First-principles data

With B3LYP-D4/C-PCM, we obtain for the Si-N cleavage reaction in silicon nitride wet etching by aqueous H2F3⁻ (model cluster Si(NH2)2(OH)-NHSiH3) (1 M etchant, 3 more waters treated explicitly, associative channel) (remark: this method missed its lab check; probably overstates the barrier, as another protonated group would leave first; ωB97M-V's Si-N barriers are far below those from measured etch rates) a Gibbs energy rise at 25 °C (between the two points that set ωB97M-V's barrier) of 44.6 kJ/mol. Calculations on ZrH⁺ formation from gas-phase ZrHCl (e⁻ + ZrHCl → ZrH⁺ + Cl + 2e⁻) with PBE0-D3(BJ)//ωB97X-D3(BJ) (remark: not checked against measurements) yield a thermochemical threshold energy at 0 K of 11.81 eV. Calculations on tricarbonyl(trimethylenemethane)ruthenium adsorbed on a full inhibitor layer of bis(dimethylamino)dimethylsilane (bound by SiMe2(NMe2)2 → SiC6H17N2* + ½ H2; 1.2 per nm²) on clean platinum (111) surface (1.67 nm² supercell) with r2SCAN+rVV10 (remark: not checked against measurements) yield a molecular adsorption energy (negative if bound) of -2.28 eV. With transition-state theory on rev-vdW-DF2//r2SCAN+rVV10, we obtain for the reaction SiHCl(g) + H* → SiH2Cl* (insertion in a surface bond) at a surface Si atom at a step's edge on H-terminated Si(001)-(2×1) stepped surface whose SB step edges are not rebonded (4.73 nm² surface cell) (remark: not checked against measurements) a log10 of the rate constant of crossing the barrier in s⁻¹ (from the adsorbed state, 800 °C) of 11.5 and a log10 of the rate constant of crossing the barrier in s⁻¹ (from the adsorbed state, 1000 °C) of 11.7. Calculations on an extra H atom in amorphous Ti42Si8N50 (in one cell, at the most stable site, with nearby atoms Si 1.50, Ti 2.19, N 2.40 Å away) with DFT-r2SCAN (remark: a learned potential made the glass) yield a Bader charge of H of -0.69 e, a rough partial volume of H of 2.4 Å³ and a largest displacement of a host atom (one of Ti) of 1.26 Å. With ωB97M-V//PBE0-D3(BJ), we obtain for the gas-phase reaction Fe(tfac)2 → Fe(tfac) + tfac (tfac: trifluoroacetylacetonato) (remark: not checked against measurements; a ground state's spin is unsure) a bond dissociation enthalpy at 298 K of 482.3 kJ/mol, a Gibbs energy of reaction at 298 K and 1 bar of 420 kJ/mol, a Gibbs energy of reaction at 500 K and 1 bar of 375 kJ/mol and a Gibbs energy of reaction at 700 K and 1 bar of 331 kJ/mol. Calculations on silver at the silicon position in α-quartz SiO2 (charge 0, spin 1/2, about C2 symmetry, nucleus: O with 1 Si at 1.65 Å and 1 Ag at 2.05 Å, with the most spin, mean of 2 alike) with r2SCAN on HSE06 geometries (remark: HSE06, which gave the structure, may spread the hole too far; in a test radical the isotropic part was over 25% off the all-electron value) yield an isotropic ¹⁷O hyperfine coupling a of -41.5 MHz and an axial ¹⁷O hyperfine coupling b (A∥ = a + 2b) of -64.9 MHz. Calculations on the reaction [C4H9S]* + HfCp(NMe2)3 → NMe2* + [C4H9S]Hf(C5H5)(NMe2)2 (HfCp(NMe2)3 = (cyclopentadienyl)tris(dimethylamido)hafnium) at a full inhibitor layer of butanethiol (bound by BuSH + OH* → C4H9S* + H2O; 3.3 per nm²), less one molecule per cell, on amorphous HfO2 surface bearing 6.7 OH groups per nm² (1.19 nm² supercell) with rev-vdW-DF2//r2SCAN+rVV10 (remark: not checked against measurements; from a constrained structure, not a true saddle; one patch of a glass that a learned potential made; the constraint may raise the top; the products lie above the transition state) yield a transition-state energy (relative to the separated reactants) of 0.76 eV. Calculations on Si_In + H near the a-Al2O3/bixbyite-In2O3(001) interface (located in bixbyite-type In2O3 at a distance of 3.7 Å from interface 1) with DFT-HSE06 (remark: one site in one model; not checked against measurements) yield a binding energy (positive if bound) relative to a free H atom (Fermi level at the VBM of bixbyite In2O3) of 5.34 eV, a binding energy (positive if bound) relative to a free H atom (Fermi level at mid-gap of bixbyite In2O3) of 4.04 eV and a binding energy (positive if bound) relative to a free H atom (Fermi level at the CBM of bixbyite In2O3) of 2.74 eV. Calculations on the reaction Al(CH3CH(CH2)CH3)2(iPr-amd)* → Al(CH3CH(CH2)CH3)(iPr-amd)* + CH3CH(CH2)CH3* on Al/Co-terminated CoAl(110) (iPr-amd: N,N'-diisopropylacetamidinate) with harmonic transition-state theory on RPBE//rev-vdW-DF2 (remark: further bonds break past the saddle) yield a log10 of the backward rate constant in s⁻¹ (300 °C, per site at unit coverages) of -4.4 and a log10 of the reaction probability per collision from the gas (300 °C) of -26.0. Calculations on the gas-phase dissociative ionization e⁻ + Sb(CF3) → Sb⁺ + CF3 + 2 e⁻ with B2GP-PLYP-D3(BJ)//ωB97X-D3(BJ) (remark: not checked against measurements; an atom's spin-orbit lowering may be too small) yield a thermochemical threshold energy at 0 K of 10.59 eV. Calculations on (N2)_i in a-InGaZnO4 (next to a cavity, relaxed structure at charge 0: N2 molecule bound to Zn through one N at 2.38 Å, other N not metal-bound, EF at CBM, vs. N2(g)) with HISS (remark: a learned potential made the glass; not checked against measurements; without dispersion; one site in one model) yield a formation energy (charge 0) of 1.40 eV.